Sc3CoB2C2 (space group Imm2), -1% (010) biaxial strain by PBEsol → maximum first-shell bond length around cobalt 2.093 angstrom, εzz (z normal to the (010) plane) 0.899 %
Al4Ga3As7 (space group R3m), +0.75% shear, axes [1-100] and [0001] by PBE → mean nearest-neighbour (NN) spacing 2.482 angstrom, distance from aluminum to the closest atom in its first coordination shell 2.479 angstrom, maximum first-shell bond length around aluminum 2.485 angstrom
TiO2-II (space group Pbcn), -1.5% uniaxial strain along [001], other dimensions held by rigid-ion Morse (force field) → E_strain 3.180 meV per atom, axial stress under uniaxial loading (tensile positive) -6.624 GPa
Au3AsSe3 (space group R3c) by SevenNet-l3i5+D3(BJ) (machine-learned potential) (remark: without LO-TO splitting) → maximum zone-center phonon frequency (no LO-TO splitting) 240 cm⁻¹
NiSiAs (space group F-43m) by PBE → near-Fermi-level density of states (DOS, window half-width ≈ 0.2 eV) 0.574 states/eV per atom, average electron speed at the Fermi level 5.821 10⁵ m/s
Mn2Fe3Ni5 (space group P2/m), -3% (001) biaxial strain by PBE (remark: doubtful) → E_strain 15.46 meV per atom
Tb3Co8Sn4 (space group P63mc) by PBE → mean atomic volume 17.1 Å³ per atom
AuTlAsCl (space group P3m1), at 4 GPa by rev-vdW-DF2 → volumetric strain -13.89 %